rev-vdW-DF2 gives the reaction CH2NC* → CH2* + CN* on Si-terminated Mo5Si3(110) (remark: this method missed its lab check) an activation barrier relative to the adsorbed reactant of 1.17 eV.

RPBE//rev-vdW-DF2 predicts that the reaction Mo(C6H6)* → Mo(cyclo[CCHCHCHCHCH])* + H* on Mo/Si-terminated tetragonal MoSi2(110) has an activation barrier relative to the adsorbed reactant of 1.29 eV.